crystal  system  method  remark  adsorption energy of the reacted state relative to the gas-phase molecule (negative if exothermic) [eV]
NO on H-terminated Si(110), all top-layer Si dangling bonds capped by H  coverage 0.80 per nm², reacted: its N on 2 Si, inserted into a surface bond, and in the surface 1 Si-Si bond opened  HSE06-D3//r2SCAN+rVV10  not checked against measurements; other products may be lower  -0.62